DFT results

Formula, Symmetry, Case, Method, DOS within ~0.2 eV of EF [states/eV per atom], Energy relative to the unstrained structure [meV/atom], Direction-averaged in-plane stress σip (positive for tension) [GPa]
Hf₃ZrN₄, "Cmmm, #65", +0.75% biaxial strain in the (001) plane, PBEsol, 0.302, 2.061, 3.991